Simulation summary

compound; space group; system; theory; result
La4Au2Zn3Ag3; Fmm2; -; HSE06 hybrid DFT; volume 24 Å³/atom
V3Al; P4/mmm; -; DFT (PBEsol); "resistivity times mean free path, ρλ (in the basal plane) 9.660 10⁻¹⁶ Ω m²; resistivity times mean free path, ρλ (along c) 20.18 10⁻¹⁶ Ω m²"
tetragonal potassium lithium magnesium selenide (KLiMgSe2); I-4m2, No. 119; -; evGW0@r2SCAN; theoretical smallest direct gap 4.640 eV
cubic zirconium manganese oxide (Zr3MnO); Pm-3m, No. 221; -2% uniaxial strain along [110]; CHGNet 0.3.0 (machine-learned potential); lowest optical phonon at the zone centre (negative if imaginary) 76.32 cm⁻¹